| formula | case | method | remark | activation energy relative to the separately adsorbed reactants [eV] |
|---|---|---|---|---|
| Ru(10-15) surface step *Ru(acac)2 + *H → *Ru(acac) + *Hacac | Hacac: acetylacetone (enol), acac: acetylacetonate | r2SCAN+rVV10//rev-vdW-DF2 | the same calculation in rev-vdW-DF2 missed its lab check; close to its periodic image, so may depend on the cell's size | 1.61 |